Computed values

Task: estimate the DFT-HSE06 result for W-on-Zn substitutional defect near the amorphous Al2O3/amorphous InGaZn4O7 heterointerface (z = 0.0 Å into amorphous Al2O3, with z = 0 at interface 1) (remark: one site in one model; this method missed its lab check).
Answer: transition level above valence band of amorphous InGaZn4O7 (+4/+3) 1.76 eV